Computed values

lead diselenide [I4/mcm], hafnium at the lead position, substitution level 1/8; revTPSS (remark: doubtful: it includes the strain energy of another functional's geometry); substitution energy E_sub -1.11 eV
luzonite Cu3AsS4, lead at the arsenic position, substitution level 1/4; DFT-LDA (remark: doubtful: it includes the strain energy of another functional's geometry); substitution energy E_sub -0.04 eV
PdNi7Ge4 [Pm], Fe substituting for Ni (site 2 of 7), 1 in 14; vdW-DF (remark: doubtful: it includes the strain energy of another functional's geometry); substitution energy E_sub 0.64 eV
Mg2HgZnTe4 [P-4m2], cadmium at the zinc position, substitution level 1/4; HSE06 hybrid DFT (remark: doubtful: it includes the strain energy of another functional's geometry); substitution energy E_sub -0.04 eV
LaNb2Al4 [I4/mmm], Ta substituting for Nb, 1 in 8; r2SCAN meta-GGA; substitution energy E_sub 0.19 eV
Cu2ZnGeTe4 [I-4], Ag substituting for Zn, 1 in 5; DFT (PBEsol); substitution energy E_sub 0.73 eV
gahnite (zinc aluminate), zirconium at the zinc position, substitution level 1/8; HSE06 hybrid DFT (remark: doubtful: it includes the strain energy of another functional's geometry); substitution energy E_sub 2.15 eV
Ca2Bi2Se5 [P-3m1], Lu substituting for Ca, 1 in 8; r2SCAN+D3(BJ); substitution energy E_sub 0.79 eV
MoP2 [Cmc21], Pt substituting for Mo, 1 in 12; PET-MAD-S 1.6 (machine-learned potential); substitution energy E_sub 1.86 eV
MgCu2 [P63/mmc], silver at the magnesium position, substitution level 1/12; r2SCAN meta-GGA; substitution energy E_sub 0.46 eV
KCNSe [P21/c], cesium at the potassium position, substitution level 1/8; PET-OMAD-S (machine-learned potential); substitution energy E_sub -0.09 eV
indium niobate [P2/c], gallium at the niobium position, substitution level 1/4; AM05 (remark: doubtful: it includes the strain energy of another functional's geometry); substitution energy E_sub 7.25 eV
Zr3Co2PtAl3 [P-62m], Ru substituting for Co, 1 in 6; SevenNet-0 (machine-learned potential); substitution energy E_sub -0.44 eV
Y3GeTe2 [C2/m], hafnium at the yttrium position (site 2 of 2), substitution level 1/18; PET-MAD-S 1.6 (machine-learned potential); substitution energy E_sub 2.13 eV
scheelite-type strontium molybdate, scandium at the strontium position, substitution level 1/4; r2SCAN meta-GGA; substitution energy E_sub 1.40 eV
Ti3Ru2Cu [P4/mmm], Mn substituting for Cu, 1 in 4; DFT (PBEsol); substitution energy E_sub -0.54 eV
Na3TeH [P63/mmc], antimony at the tellurium position, substitution level 1/6; PET-OMat-S (machine-learned potential); substitution energy E_sub 1.84 eV
Sc2Ir [Fd-3m], cobalt at the iridium position, substitution level 1/8; SevenNet-l3i5 (machine-learned potential); substitution energy E_sub 1.37 eV
Mn5Si3-type Zr5Si3, niobium at the zirconium position (8-fold site), substitution level 1/20; r2SCAN+SOC (remark: doubtful: it includes the strain energy of another functional's geometry); substitution energy E_sub 0.10 eV
τ-MnAl [P4/mmm], Bi substituting for Mn, 1 in 16; AM05 (remark: doubtful: it includes the strain energy of another functional's geometry); substitution energy E_sub 3.57 eV
Ga7P2As4Sb [R3m], lead at the gallium position (site 3 of 7), substitution level 1/21; rev-vdW-DF2 (remark: doubtful: it includes the strain energy of another functional's geometry); substitution energy E_sub 1.79 eV
CoPtGe2 [P21/m], Fe substituting for Co, 1 in 8; r2SCAN+rVV10; substitution energy E_sub 0.72 eV
CsAcS2 [R-3m], Cl substituting for S, 1 in 14; r2SCAN+D3(BJ) (remark: doubtful); substitution energy E_sub 0.47 eV
Ba2Zn2Al [C2/m], silver at the zinc position (9-fold site), substitution level 1/12; OFR2 (remark: doubtful: it includes the strain energy of another functional's geometry); substitution energy E_sub -0.11 eV
CaCoGa4 [P21/m], Ir substituting for Co, 1 in 4; HSE06 hybrid DFT; substitution energy E_sub -1.59 eV
Fe4CoPtNi2 [Pmm2], copper at the iron position (next to 4 Co, 4 Fe, 2 Ni and 2 Pt), substitution level 1/16; DFT (PBEsol) (remark: doubtful: it relaxed to a cell whose proportions differ from the given one's by over 8%); substitution energy E_sub 0.22 eV
In3Ga3Al2As8 [Cm], silicon at the aluminum position (site 1 of 2), substitution level 1/6; DFT-LDA (remark: doubtful: it includes the strain energy of another functional's geometry); substitution energy E_sub 1.57 eV
Y2IrRh [Fm-3m], palladium at the iridium position, substitution level 1/8; HSE06 hybrid DFT; substitution energy E_sub -0.11 eV
cubic yttria, niobium at the yttrium position (site 1 of 2), substitution level 1/16; MACE-MPA-0 (machine-learned potential); substitution energy E_sub 3.26 eV
Pd3AgS4 [P42/m], selenium at the sulfur position, substitution level 1/16; HSE06 hybrid DFT (remark: doubtful: it includes the strain energy of another functional's geometry); substitution energy E_sub 0.05 eV
Ga3AlN4 [Fmm2], Sn substituting for Al, 1 in 4; DFT (PBEsol); substitution energy E_sub 4.64 eV
Nb2Sn2S7Se [P3m1], Ga substituting for Nb (next to 3 S and 3 Se), 1 in 6; r2SCAN meta-GGA (remark: doubtful: it includes the strain energy of another functional's geometry); substitution energy E_sub 1.89 eV